Calculated properties

RuSi in Pm-3m, silicon-site iron (Fe_Si) / r2SCAN / QTAIM atomic charge q(Fe): 0.71 e / local magnetic moment on Fe: 3.26 Bohr magnetons / V_rel: 0.6 Å3 / minimum Fe-Ru distance: 2.57 Å / minimum Fe-Si distance: 2.88 Å
RhSi in Pnma, iron at an interstitial site (Fe_i) / r2SCAN / QTAIM atomic charge q(Fe): -0.45 e / local magnetic moment on Fe: 2.00 Bohr magnetons / V_rel: 14.5 Å3 / minimum Fe-Si distance: 2.14 Å / minimum Fe-Rh distance: 2.45 Å
AlN in P6_3mc, brittle cleavage on a (10-10) plane containing an interstitial iron layer, hexagonal wurtzite, iron at 1.62 atoms per nm² or 1 per 4 primitive cells in the plane, uncharged cell, to be split between atomic planes 1.79 Å apart exposing Al and N on both surfaces, Fe embedded in the host before separation / r2SCAN / QTAIM atomic charge q(Fe): -0.22 e / minimum Fe-N distance: 2.027 Å / local magnetic moment on Fe: 1.82 Bohr magnetons / elongation along the sheet normal: 0.10 Å
Ta2N in P-31m, Fe on Ta's site / r2SCAN / QTAIM atomic charge q(Fe): 0.47 e / local magnetic moment on Fe: 3.04 Bohr magnetons / V_rel: -2.7 Å3 / minimum Fe-N distance: 2.18 Å
VN in P-6m2, Fe migration by the interstitial mechanism / r2SCAN / Bader charge on Fe at the saddle point: 0.31 e / local magnetic moment on Fe in the transition state: 0.38 Bohr magnetons / saddle-point relaxation volume: 17.7 Å3 / shortest Fe-N interatomic distance at the saddle point: 1.73 Å / shortest Fe-V interatomic distance at the saddle point: 1.75 Å